Simulation summary

formula & case & method & remark & log10 uptake rate on Ru(0001) minus log10 uptake rate on Si₃N₄ at 150 °C & log10 uptake rate on Ru(0001) minus log10 uptake rate on Si₃N₄ at 250 °C & log10 uptake rate on Ru(0001) minus log10 uptake rate on Si₃N₄ at 350 °C \\
\hline
Ru(0001) (bare) against a-Si₃N₄ terminated by NH₂ at 4.3 per nm² and NH at 4.3 per nm² & initial uptake of bis(ethylcyclopentadienyl)ruthenium after the inhibitor 1-hexyne (100 Pa; a full layer wherever it stays), partial pressure of the precursor: 10 Pa & transition-state theory on r2SCAN+rVV10 (no better than guessing on published processes) & this method missed its lab check on sticking probabilities; first steps on ideal surfaces, not a film's selectivity; one patch of a glass that a learned potential made; the slab has a lower form; this approach missed its lab check on selectivity; uptake on Ru(0001) is rough; uptake on Si3N4 is rough & -38.4 & -31.1 & -26.1 \\